Simulation summary

Q: What does r2SCAN meta-GGA give for an O atom (bonded to 4 In; 3.83 Å from the defect) at interstitial H (charge -1; as H on metal; nearest metals In at 1.8 Å, Zn at 2.0 Å, In at 2.6 Å, Ga at 3.0 Å and Ga at 3.2 Å) in a-In–Ga–Zn–O with cation ratio In:Ga:Zn = 4:1:1 (remark: such values missed their lab check; a learned potential made the glass; usually not the lowest form at this charge)?
A: The ¹⁷O quadrupole coupling C_Q (eQV_zz/h) is -1.95 MHz and the quadrupolar asymmetry parameter ηQ is 0.79.

Q: What does r2SCAN+rVV10 + transition-state theory with a kT/h prefactor give for a Si dangling bond (backed by two Si and one Ge, a centre of the Pb family) near the interface of SiO2 on Si0.5Ge0.5(001) coherently strained to Si (0.9 Å into the Si0.5Ge0.5 from interface 1, total charge 0, reaction: Si• + HF → Si-F + H) (remark: one path at one site in one model; the released atom ends up bonded, not free; an end point may not be fully relaxed; more than one step, with one saddle converged; not checked against measurements)?
A: The log₁₀ of the forward reaction rate (s⁻¹) including zero-point energy at 125 °C is -1.4 and the log₁₀ of the forward reaction rate (s⁻¹) including zero-point energy at 400 °C is 4.7.

Task: estimate the ωB97X-D3(BJ) result for the transition state of the gas-phase protolysis Ni(EtCp)2 + N2H4 → Ni(NH2NH)(EtCp) + EtCpH (triplet path; EtCpH: 1-ethylcyclopentadiene).
Answer: H···C separation in the nascent bond 1.22 Å and Mayer bond order of the developing hydrogen–carbon bond 0.68

Task: estimate the HSE06 on r2SCAN geometries result for an O atom (bonded to 2 In and 2 Ga; 3.32 Å from the defect) at interstitial H (charge +1; as a hydroxyl; nearest metals Zn at 2.5 Å, Ga at 2.6 Å, In at 2.6 Å, Ga at 2.8 Å and Ga at 2.8 Å) in a-In–Ga–Zn–O with cation ratio In:Ga:Zn = 1:4:1 (remark: such values missed their lab check; a learned potential made the glass; includes a lasting rearrangement of the glass).
Answer: ¹⁷O quadrupole coupling C_Q (eQV_zz/h) 1.33 MHz

Q: What does r2SCAN-D4/SMD//B3LYP-D4 give for the aqueous cleavage of the Si-O bond of Si(OH)3-OGe(OH)3 (a cluster model of SiGe's oxide) by HF with HCl (3 more waters included explicitly, 1 mol dm⁻³ etchant with its components already associated, proceeds associatively) (remark: this method missed its lab check)?
A: The Gibbs free energy barrier at 25 °C (largest rise from the reactants or any preceding minimum) is 48.5 kJ/mol and the log₁₀(k_TST/s⁻¹) per bond (25 °C, [preassociated etchant] = 1 M) is 4.3.

Task: estimate the r2SCAN+rVV10 result for the reaction O-H* + AlMe2Cl → O-AlMeCl* + CH4 (first ligand exchange) on hydroxylated m-ZrO2(-111) (4.5 bridging OH nm⁻²) (surface cell area 1.33 nm²) (remark: this method missed its lab check on barriers; a lower path may exist).
Answer: activation barrier from the adsorbed state 0.72 eV

Task: estimate the HISS result for an As dangling bond (backed by two Ga and one In) with added OH near the interface of Al2O3 on In0.5Ga0.5As(110) (depth 1.0 Å in In0.5Ga0.5As, interface 2 = lower (110) In0.5Ga0.5As face meeting Al2O3) (remark: one site in one model; the site was built around H, so may be tight; a lower structure may be missing; the passivant also bonds to other atoms; not checked against measurements).
Answer: ΔE_pass vs. O2 and H2 molecules, Fermi level at the In0.5Ga0.5As midgap (exothermic < 0) -1.93 eV and reaction energy for defect + H2O → passivated defect + 1/2 H2 (negative if exothermic), Fermi level at midgap of In0.5Ga0.5As 0.83 eV

Task: estimate the transition-state theory on rev-vdW-DF2//r2SCAN+rVV10 result for the reaction N-WF3(NH2)2* + NH3 → N-WF2(NH2)3* + HF (co-reactant's ligand exchange; following N-H* + WF6 → N-WF5* + HF and then N-WF5* + NH3 → N-WF4(NH2)* + HF and then N-WF4(NH2)* + NH3 → N-WF3(NH2)2* + HF; the grafted W is bonded to one N of the surface; one surface proton has also moved) on β-Si3N4(0001) with NH2 at 6.0 × 10¹⁴ cm⁻² and NH at 6.0 × 10¹⁴ cm⁻² (1.50 nm² surface cell) (remark: r2SCAN+rVV10 missed its lab check on barriers; a higher saddle may lie on the way; the products lie above the transition state).
Answer: log10 reaction rate (s⁻¹ per free site, from the gas, 1 Torr, 100 °C) -2.4, log10 reaction rate (s⁻¹ per free site, from the gas, 1 Torr, 200 °C) -1.2, log10 reaction rate (s⁻¹ per free site, from the gas, 1 Torr, 300 °C) -0.5 and log10 reaction rate (s⁻¹ per free site, from the gas, 1 Torr, 400 °C) 0.1